DFT-PBEsol predicts that CsCl-type ScAl has a bulk modulus B of 82 GPa.

DFT (LDA) gives AgIn2PS2 (I-4m2) a bulk modulus B of 71 GPa.

PET-OMAD-S (machine-learned potential) predicts that Mg3PtGa3Ge2 (P-62m) has a bulk modulus B of 78 GPa.

DFT-PBEsol gives CaInSiH (P3m1) a bulk modulus B of 50 GPa.

PET-OMat-S (machine-learned potential) predicts that ordered ScTe1.75Se0.25 (Cm) has a bulk modulus B of 49 GPa.

DFT-PBEsol predicts that Ti4In2CO (P-3m1) has a bulk modulus B of 142 GPa.

PET-OMat-S (machine-learned potential) gives Mg3ZnSi2S8 (R-3m) a bulk modulus B of 78 GPa.

PET-MAD-S 1.6 (machine-learned potential) predicts that Ba4S3O (C2/m) has a bulk modulus B of 45 GPa.

SevenNet-l3i5+D3(BJ) (machine-learned potential) predicts that Cd6ZnSe3Te4 (R3m) has a bulk modulus B of 43 GPa.

MACE-MPA-0 (machine-learned potential) gives BaBi2ZrO6 (R-3) a bulk modulus B of 60 GPa.

PET-OMat-S+D3(BJ) (machine-learned potential) predicts that AgCuAlGaTe4 (I-4) has a bulk modulus B of 52 GPa.

DFT-PBEsol predicts that Al3PAs2 (Imm2) has a bulk modulus B of 77 GPa.

DFT-PBEsol predicts that Ti6W3NiPd2 (Immm) has a bulk modulus B of 194 GPa.

rVV10 gives ReTiMoS6 (P3m1) a bulk modulus B of 54 GPa.

PET-OMAD-S (machine-learned potential) gives MgHg2Te3 (Cmc2_1) a bulk modulus B of 38 GPa.

PET-OMat-S+D3(BJ) (machine-learned potential) predicts that ordered CsLaZn0.5Cd0.5S3 (Amm2) has a bulk modulus B of 25 GPa.

PET-OMat-S (machine-learned potential) predicts that MgMnCu4Si2S8 (Pm) has a bulk modulus B of 76 GPa.

HISS gives Hf4PtAg (P4/mmm) a bulk modulus B of 137 GPa.

DFT-HSE06 gives MgY3N (Pm-3m) a bulk modulus B of 76 GPa.

MACE-MPA-0 (machine-learned potential) gives Sr3Zn2O5 (Immm) a bulk modulus B of 97 GPa.

MACE-MPA-0 (machine-learned potential) predicts that AlAgCu2 (P4mm) has a bulk modulus B of 108 GPa.

Stillinger-Weber (force field) gives Cd3Hg3S2Se4 (P3m1) a bulk modulus B of 56 GPa.

DFT-PBEsol gives Y4Bi3Sb (Cmmm) a bulk modulus B of 61 GPa.

DFT-PBEsol gives ScRhCuMg (F-43m) a bulk modulus B of 112 GPa.

DFT-PBEsol predicts that HfNiSi2 (Pmn2_1) has a bulk modulus B of 172 GPa.

DFT-PBEsol predicts that Pd5Al7 (I4mm) has a bulk modulus B of 129 GPa.

PET-OMat-S (machine-learned potential) gives LaAgTe (P4/nmm) a bulk modulus B of 53 GPa.

MACE-MPA-0 (machine-learned potential) predicts that ZrIr2In (P4/mmm) has a bulk modulus B of 197 GPa.

DFT-PBEsol predicts that TiW2C2 (Immm) has a bulk modulus B of 271 GPa.

PET-OMat-S (machine-learned potential) gives Ga4BAs3Sb2 (Cm) a bulk modulus B of 60 GPa.

PET-OMat-S (machine-learned potential) gives ZnAgVO4 (I-4) a bulk modulus B of 46 GPa.

DFT-PBEsol predicts that NaFePb2O6 (R3) (remark: doubtful) has a bulk modulus B of 79 GPa.